amorphous InGaZnO4, O atom (bonded to 1 In and 2 Ga; 3.96 Å from the defect) at interstitial H (charge -1; as H on metal; nearest metals Zn at 1.6 Å, In at 2.1 Å, Zn at 2.8 Å, In at 3.0 Å and Ga at 3.3 Å) | r²SCAN (remark: not checked against measurements; a learned potential made the glass; usually not the lowest form at this charge; without the cell's charged background, about 0.2 eV higher per unit of positive charge; with the core hole its sign may differ) | initial-state O 1s binding-energy shift (relative to its element's mean in the defect-free film): -0.28 eV | initial-state O 1s binding-energy shift (relative to the same atom without the defect): -0.04 eV